| compound | case | functional | remark | result |
|---|---|---|---|---|
| adsorbed NH₃ on a fluorinated α-Al₂O₃ (0001) surface carrying 15.3 bridging F atoms per nm² | coverage 0.73 per nm², intact | ωB97M-V//r2SCAN+rVV10 | not checked against measurements | E_slab+ads − E_slab − E_ads,free -0.20 eV |
| HCl adsorbed on α-cristobalite SiO₂(101) with 4.9 NH₂ per nm² | coverage 0.61 per nm², intact | RPBE-D3//r2SCAN+rVV10 | not checked against measurements; the surface is metastable, as it has a lower form; at best metastable, as a reacted form is lower in r2SCAN+rVV10 | E_slab+ads − E_slab − E_ads,free -0.42 eV |
| BH₂OC(CH₃)(CHC(CH₃)(O)) adsorbed on the Ru(10-15) surface | - | rev-vdW-DF2 | this method missed its lab check | chemisorption or physisorption energy (negative if bound) -3.12 eV; E_f (vs. BH₃(g), H₂O(g), CH₄(g), H₂(g)) 0.43 eV |
| BH₃* on Mo(111) | - | RPBE//rev-vdW-DF2 | the same calculation in rev-vdW-DF2 missed its lab check | chemisorption or physisorption energy (negative if bound) -2.29 eV |
| SiF₂ adsorption complex on OH-covered amorphous HfO₂, with 6.7 OH groups/nm² | coverage 0.84 per nm², intact | HSE06-D3//r2SCAN+rVV10 | not checked against measurements; one small patch, and a learned potential made the glass | E_slab+ads − E_slab − E_ads,free -1.32 eV |
| Ti(NMe2)4 adsorbed on β-Si3N4(0001) with 6.0 OH and 6.0 NH per nm² | coverage 0.67 per nm², intact | r2SCAN+rVV10 | not checked against measurements; the surface is metastable, as it has a lower form; at best metastable, as a reacted form is lower in r2SCAN+rVV10 | E_slab+ads − E_slab − E_ads,free -0.96 eV |
| NO on the 2×1 reconstructed Si(100) surface terminated by one H per dimer atom | coverage 0.85 per nm², intact | RPBE-D3//r2SCAN+rVV10 | not checked against measurements; at best metastable, as a reacted form is lower in r2SCAN+rVV10 | E_slab+ads − E_slab − E_ads,free -0.14 eV |
| BuNH2 adsorbed on hydroxylated anatase TiO2(001), with 4.7 terminal OH per nm² | coverage 0.78 per nm², intact | RPBE-D3//r2SCAN+rVV10 | not checked against measurements; the real surface's reconstruction is left out; at best metastable, as a reacted form is lower in r2SCAN+rVV10 | E_slab+ads − E_slab − E_ads,free -1.14 eV |